Calculations on the scission of the germanium–oxygen bond in GeF3-OSiH3 (a molecular model for the oxide of SiGe) by HCl in water (reactants plus 3 explicit H2O, preformed etchant complex conc. 1 M, associative mechanism) with LC-ωPBE-D3(BJ)/SMD//B3LYP-D4 (remark: this method missed its lab check; the change with temperature is unreliable) yield a log10 of the reaction rate per bond in 1/s from the Eyring equation at 80 °C with the preassociated etchant complex at 1 M of 7.4.

Calculations on W on Al's site in InAl3As4 (P-43m) (an ordered alloy, with the pure elements as reservoirs) with r²SCAN with HSE06 band edges (remark: not checked against measurements) yield a formation energy for EF in the middle of the band gap of 3.87 eV and a lowest-formation-energy charge state at midgap of 1 e.

Calculations on an ordered monolayer of the thiol C6H5F9S (R-SH → RS* + ½ H2, R = 1H,1H,2H,2H-perfluorohexyl) on clean copper (100) surface with BEEF-vdW on rev-vdW-DF2 geometries (remark: not checked against measurements; without the metal adatoms that real thiolates bind; a small difference, which magnifies errors) yield a grafting energy per additional molecule between grafting densities of 2.25 and 2.63 nm⁻² (negative = favourable) of -1.6 eV and a grafting energy per additional molecule between grafting densities of 2.63 and 3.16 nm⁻² (negative = favourable) of -1.4 eV.

Calculations on a regular C-C bond with added F (charge -1; 0.2 Å into the 4H-SiC from the interface at the Si face (0001) of 4H-SiC; nearest its centre are H at 0.7 Å, C at 0.9 Å and C at 1.7 Å) in a stack of polar-face SiO2/4H-SiC interface model 4 with PBEsol on HSE06 geometries (remark: atoms' shifts narrowly missed their lab check; one small model of the interface; the passivant doesn't stay bonded at the defect) yield a defect-induced chemical shift of the oxygen 1s binding energy (initial state, one atom, lower-valued of 2 environments at 3.5 Å from the defect centre) of -0.65 eV, a defect-induced O 1s BE shift without final-state effects (one atom 3.5 Å from the defect center, higher signed value of the 2 site types there) of -0.49 eV, an initial-state Si 2p BE with the defect minus that without it, for one atom 3.8 Å from the defect center of -0.27 eV, an initial-state O 1s BE with the defect minus that without it, for one atom 4.1 Å from the defect center of -1.28 eV, an initial-state O 1s BE with the defect minus that without it, for one atom 4.4 Å from the defect center of -1.92 eV and an initial-state Si 2p BE with the defect minus that without it, for one atom 4.4 Å from the defect center of -1.06 eV.

With r²SCAN+rVV10, we obtain for the etch step (*N)SiF3 + Cl(g) → *N• + SiClF3(g) (Cl• breaking the last Si-N back bond, from the Si side; once the site has reacted with 2 HF) on amorphous Si3N4 with 4.3 F and 4.3 NH per nm² (1.16 nm² cell, Si site starting with 1.57, 1.58 and 1.58 Å bonds to F and one 1.67 Å bond to N) (remark: this method missed its lab check on barriers; a higher saddle may lie on the way; its edge-sharing tetrahedra may be unusually reactive; one patch of a glass that a learned potential made; one site of one small amorphous model; semilocal DFT tends to lower or remove radicals' barriers; the product is barely a minimum; the surface is metastable, as it has a lower form) an ETS − E_products(ads) of 0.02 eV.

Calculations on a Ge DB backed by three Ge atoms near the Ge(001)/GeO2 interface (0.9 Å into the Ge from interface 1, total charge 0, reaction: Ge-H + NH3 → Ge-NH2 + H2) with r2SCAN meta-GGA (remark: one path at one site in one model; an end point may not be fully relaxed; not checked against measurements) yield a relative energy of the initial configuration (zero: neutral passivated defect alone + gaseous NH3) of 0.40 eV and an energy of the final state with respect to the neutral passivated site alone and a free NH3 molecule of 0.63 eV.

Calculations on the reaction Ru(dmbd)(CO)3* → Ru(CH3C(CH)C(CH2)CH3)(CO)3* + H* on Al/Ru-terminated RuAl(110) (dmbd: 2,3-dimethylbutadiene) with harmonic transition-state theory on optB88-vdW//rev-vdW-DF2 (remark: the same calculation in rev-vdW-DF2 missed its lab check on barriers) yield a log10 of the forward rate constant in s⁻¹ at 200 °C of 11.0, a log10 of the forward rate constant in s⁻¹ at 300 °C of 11.5, a log10 of the forward rate constant in s⁻¹ at 400 °C of 11.8, a lg(k_rev/s⁻¹) at 300 °C, site-normalised, unit coverages of 1.6 and a log₁₀ of the surface reaction probability per collision from the gas phase at 300 °C of 0.0.

Calculations on an O atom (bonded to 3 Ga at 1.87 to 1.92 Å) in amorphous Ga-Zn mixed oxide with a molar Ga-to-Zn ratio of 5:1 (defect-free quenched configuration #8) with HSE06 on r²SCAN geometries (remark: such values missed their lab check; a learned potential made the glass) yield a ¹⁷O quadrupolar coupling constant C_Q of 6.33 MHz.